Calculations on the reaction Zn* + 2 F* + 2 Al(CH3)3(g) → Zn vacancy + Zn(CH3)2(g) + 2 AlF(CH3)2(g) at a top Zn atom (originally bonded to 5 F) on ZnF2(101) surface (1.32 nm² cell) with r2SCAN+rVV10 (remark: this method missed its lab check on which materials etch) yield an overall reaction energy, normalized per atom removed of 1.18 eV.